Computed values

NaBaZrBiO6 (P4/nmm), -0.5% uniaxial strain along [110] | DFT (r2SCAN) | unit-cell edge length a: 5.875 Å | lattice constant c: 8.373 Å | calculated density: 6.395 g/cm3 | mean NN distance: 2.236 Å | shortest O–X distance (X in the first shell): 2.011 Å | maximum first-shell bond length around oxygen: 2.174 Å
MoTe₂, nanosheet, +0.75% uniaxial strain in its plane, at right angles to a shortest lattice vector | PW91 | calculated band gap Eg: 0.0 eV
Pt₂Si (I4/mmm), +1.2% biaxial strain in the (110) plane | DFT (PBEsol) | ε⊥ (normal to the (110) plane): -0.688 %
Ge₂NbO₈Zr (Pmm2) | PBE+D3(BJ) | cell volume per atom: 11 Å^3/atom
C15 TaV₂, +1.2% biaxial strain in the (001) plane | PET-OMAD-S (machine-learned potential) (remark: without LO-TO splitting) | maximum zone-center phonon frequency (no LO-TO splitting): 378 cm-1
GeO₂Sn (P2₁/m) | rev-vdW-DF2 | Ge-site bond length averaged over the 4 nearest neighbours: 2.082 Å
NSc (Fm3̄m) | DFT-LDA | density of states at the Fermi energy: 0.034 states/eV per atom
In8P7As (Fmm2), +1% biaxial strain in the (001) plane | GFN1-xTB (tight binding) | cell volume per atom: 27 Å^3/atom